Computed values

Q: What does r2SCAN give for Ti3O2N2 [Pmmm]?
A: The V/N is 10 Å^3/atom.

Task: estimate the r2SCAN+U result for Cu2NiTiO4 [Pbcm].
Answer: modulus of rigidity (G) 50 GPa and Young modulus 135 GPa

Task: estimate the r2SCAN+rVV10 result for HgBS [P3̄m1].
Answer: mass per unit volume 7.68 g/cm3, energy above the lowest-energy combination of other phases 32 meV/atom, cohesive energy per atom 3.67 eV atom⁻¹ and DOS at EF 0.13 per eV per atom

Task: estimate the r2SCAN+rVV10 result for orthorhombic GeS.
Answer: bulk modulus B0 38 GPa
In experiments on it, the bulk modulus is 40.7 GPa (alpha-SnS type).